First-principles data

When Ti₃MoN₂ (C2/m) is calculated with r2SCAN meta-GGA, the shortest nearest-neighbor distance is 2.021 angstrom.
We ran vdW-DF3-opt1 on Mo substituting for Nb in NbGe2 (P3212) (1 in 9) (remark: doubtful: it includes the strain energy of another functional's geometry) and found that its ΔE_sub is 0.78 eV.
When a (110) slab of B2 ScAu (9.5 Å thin film) is calculated with r²SCAN+SOC (remark: doubtful: it includes the strain energy of another functional's geometry), the surface energy per unit area is 1.23 J/m².
When Y₂Co₂In (P4/mbm) is calculated with r2SCAN meta-GGA (remark: doubtful: it relaxed to a cell whose proportions differ from the given one's by over 8%), the volume is 20.6 Å³/atom.
We ran DFT (PBEsol) on a (001) slab of Ni₂AuCu₈ (C2/m) (5.5 Å thin film) and found that its calculated VBM–CBM gap is 0.00 eV.
When neutral Zr_{Hf} (5-fold site) in a sheet of Hf₄ZrS₈Te₂ (cell size N_atoms = 30) is calculated with HSEsol+SOC, the electron affinity χ is 4.92 eV.
When Br_{O} in cubic BaZrO₃ (Pm-3m) (1-in-24 replacement) is calculated with DFT (PBEsol) (remark: doubtful), the M_tot per cell is 0.220 μB and the largest local magnetic moment (spin contribution) is 0.024 μB.
When Sn_{Ti} (site 2 of 2) in D024 TiPt₃ (P6₃/mmc) (1-in-8 replacement) is calculated with HSE06 hybrid DFT (remark: doubtful: the average over energy may be far from the value at the Fermi level itself, and can even change the other way), the electronic density of states near the Fermi level (within about 0.4 eV) is 0.239 states/eV per atom.
When Ca_{Sr} in SrMg₁₁Pt (C2/m) (1-in-4 replacement) is calculated with vdW-DF-C09, the electronic density of states near the Fermi level (within about 0.4 eV) is 0.486 states/eV per atom.
We ran r2SCAN meta-GGA on Sn_{As} (site 1 of 4) in InGa₃P₂As₂ (R3m) (1-in-12 replacement) (remark: doubtful) and found that its M_tot per cell is 0.177 μB and its largest local magnetic moment (spin contribution) is 0.017 μB.
We ran DFT (PBEsol) on Al_{Ge} in Cr₂CoGe (F-43m) (1-in-8 replacement) (remark: doubtful) and found that its electronic density of states near the Fermi level (within about 0.4 eV) is 0.969 states/eV per atom, its spin polarization near the Fermi level is 66.27 %, its M_tot per cell is 7.335 μB and its largest local magnetic moment (spin contribution) is 1.619 μB.
We ran mTASK on Na₂AgAsS₄ (Pmn2₁) and found that its 50th-percentile optical transition energy is 7.850 eV.